HfTiSnO6 (space group Pna21) by G0W0@r²SCAN (with r²SCAN's spin-orbit coupling added) => calculated minimum direct band gap (G0W0+SOC) 5.25 eV, lowest direct bandgap relative to the fundamental bandgap (one-shot GW with spin-orbit interaction) 0.19 eV
Y2SbO4(AsO4) (space group P2/c) by DFT-r2SCAN => shear modulus 57 GPa, Young's modulus 152 GPa
IrBiBa$_2$O$_6$ (space group C2/m, no. 12) by DFT-r2SCAN => average volume per atom 15 Å³ per atom
Mg2GeS3 (space group P-3m1) by HSE06+D3 => average volume per atom 18 Å³ per atom